Relaxed structures from a DFT study of the gas-phase protolysis W(CH3O)2Cl3 + CH3OH → W(CH3O)3Cl2 + HCl

They can include metastable forms and fragments. Learned potentials proposed many of the starting structures.

A free molecule (2 C, 3 Cl, 6 H, 2 O and 1 W atoms, doublet), relaxed in ωB97X-D3(BJ):
14
pbc="F F F"
W -0.261 -0.574 0.715
C -1.496 2.257 0.487
H -2.402 2.541 1.043
H -0.737 3.047 0.587
H -1.735 2.088 -0.574
O -0.994 1.058 1.047
C 1.99 -1.454 -1.223
H 2.865 -0.79 -1.176
H 2.322 -2.5 -1.283
H 1.363 -1.201 -2.092
O 1.227 -1.302 -0.041
Cl -1.76 -2.197 1.177
Cl 0.706 -0.639 2.827
Cl -1.087 -0.334 -1.493

A free molecule (3 C, 2 Cl, 9 H, 3 O and 1 W atoms, doublet), relaxed in ωB97X-D3(BJ):
18
pbc="F F F"
W 0.227 -0.001 0.047
C -0.539 1.839 2.432
H 0.006 1.608 3.36
H -0.61 2.93 2.31
H -1.547 1.396 2.465
O 0.166 1.308 1.33
C 0.445 1.255 -2.656
H 1.159 0.517 -3.051
H 1.004 2.137 -2.309
H -0.258 1.551 -3.449
O -0.325 0.696 -1.595
C -0.065 -3.091 0.188
H 0.023 -3.714 -0.715
H -1.124 -2.991 0.475
H 0.506 -3.551 1.008
O 0.464 -1.813 -0.094
Cl 2.5 0.398 -0.352
Cl -2.031 -0.472 0.608

The reactants' complex (3 C, 3 Cl, 10 H, 3 O and 1 W atoms, doublet), relaxed in ωB97X-D3(BJ):
20
pbc="F F F"
W -0.2 -0.547 0.352
C -2.595 1.315 -0.176
H -3.383 0.555 -0.053
H -2.896 2.251 0.318
H -2.419 1.488 -1.25
O -1.412 0.838 0.417
C 1.236 -2.962 -0.925
H 0.429 -3.705 -0.827
H 1.264 -2.584 -1.959
H 2.201 -3.415 -0.656
O 0.97 -1.893 -0.051
Cl -1.945 -2.059 0.406
Cl 0.223 -0.564 2.64
Cl -0.242 -0.165 -2.042
C 1.487 2.125 0.961
H 2.381 2.693 0.668
H 0.578 2.735 0.851
H 1.577 1.778 1.996
O 1.393 0.944 0.139
H 1.35 1.171 -0.807
